| crystal | symmetry | case | method | remark | substitutional energy [eV] |
|---|---|---|---|---|---|
| Pd5HgP | P4/mmm | Zn substituting for Hg, 1 in 4 | vdW-DF3-opt1 | - | -0.64 |
| hafnium zirconium oxide (HfZr3O) | R-3m, rhombohedral | sulfur replacing oxygen, 1 in every 7 substituted | DFT-HSE06 | doubtful: it includes the strain energy of another functional's geometry | 2.24 |